DFT results

Ce2Ni2Al3Si5 in Cm | HSE (remark: doubtful: the average over energy may be far from the value at the Fermi level itself, and can even change the other way) | density of states within about 0.4 eV of the Fermi energy 0.491 states/eV per atom
Bi2S2Se, neutral Bi-on-S antisite (Bi_{S}) in a sheet, 35-atom supercell | DFT-LDA | calculated maximum gap around the Fermi energy 0.691 eV | calculated E_LUMO − E_HOMO 0.000 eV
La2Cu3GaGe4 in P-4m2, In substituting for Ge (site 1 of 3), 1 in 16 | HSE | density of states within about 0.4 eV of the Fermi energy 0.198 states/eV per atom
ScZr2Bi in Cmcm, (001)-oriented surface, 8.5 Å slab | HSE | calculated band gap 0.0 eV